DFT results

| Crystal | Symmetry | System | Functional | Result | expt. |
|---|---|---|---|---|---|
| BrGdTe | Pmmn, No. 59 | - | r2SCAN | ρ 5.43 g/cm³; E_compound − E_competing phases 12 meV atom⁻¹; energy of cohesion 4.39 eV/atom | - |
| GeIn2Te | I-42d, No. 122 | - | r2SCAN | ρ 5.45 g/cm³; E_compound − E_competing phases -9 meV atom⁻¹; energy of cohesion 2.99 eV/atom | - |
| Pb2Se4Si | P21/c, No. 14 | - | r2SCAN+rVV10 | ρ 6.33 g/cm³; E_compound − E_competing phases -17 meV atom⁻¹; energy of cohesion 3.72 eV/atom | - |
| GeOs | P213, No. 198 | - | r2SCAN | ρ 14.81 g/cm³; E_compound − E_competing phases 170 meV atom⁻¹; energy of cohesion 5.88 eV/atom | - |
| Ba2SnAs2 | P21/c | - | r2SCAN+rVV10 | ρ 5.44 g/cm³; E_compound − E_competing phases 12 meV atom⁻¹; energy of cohesion 3.91 eV/atom | - |
| lime (CaO) | - | non-spin-polarized | r2SCAN | ρ 3.39 g/cm³; energy of cohesion 5.68 eV/atom | CaO (Fm-3m): cohesive energy 5.46 eV per atom (atomization enthalpy at 298 K, from measured heats, thermochemical cycle); CaO (lime, cubic, Fm-3m): density 3.4 g/cm³ |
| Ti3Cu4Ga4 | Immm | - | r2SCAN | ρ 7.21 g/cm³; E_compound − E_competing phases 23 meV atom⁻¹; energy of cohesion 4.06 eV/atom; density of states at the Fermi level 0.45 per eV per atom | - |
| BaO6V3 | Immm, No. 71 | - | r2SCAN | ρ 5.42 g/cm³; E_compound − E_competing phases 256 meV atom⁻¹; energy of cohesion 5.91 eV/atom | - |
| AuSbTe | C2/c, No. 15 | - | r2SCAN+rVV10 | ρ 9.09 g/cm³; E_compound − E_competing phases -35 meV atom⁻¹; energy of cohesion 3.16 eV/atom | - |
| Er2O4Sr | Pnma, No. 62 | - | r2SCAN | ρ 8.12 g/cm³; E_compound − E_competing phases -18 meV atom⁻¹ | - |
| Mg7Mo16O32Pt | Fmm2, No. 42 | - | r2SCAN+U | ρ 5.86 g/cm³ | - |
| Ag2SSe2Si | Cmc21, No. 36 | - | r2SCAN+rVV10 | ρ 5.25 g/cm³; E_compound − E_competing phases 54 meV atom⁻¹; energy of cohesion 3.61 eV/atom | - |